Computed values

crystal; space group; system; functional; remark; harmonic mean of the directional hole effective masses [m₀]
CsTaAs2O8; C2/m, no. 12; -1% biaxial strain parallel to (010); hybrid DFT (HSE06); doubtful; 4.292
AlBN2; Pmma, no. 51; -; r2SCAN+rVV10; doubtful; 1.814